compound  case  method  remark  full-layer coverage, until sites run out or further molecules gain over 1.0 eV less than the first [molecules per nm²]
amorphous HfO$_2$ with 6.7 OH/nm²  inhibitor layer of (dimethylamino)dimethyl(octyl)silane (bound by SiMe2(nOct)(NMe2) + H* → SiC10H23* + C2H7N), 1.19 nm² supercell  ωB97M-V//r2SCAN+rVV10  r2SCAN+rVV10 missed its lab check on layers' densities and losses; one patch of a glass that a learned potential made; sensitive to the site; this layer may not form  3.3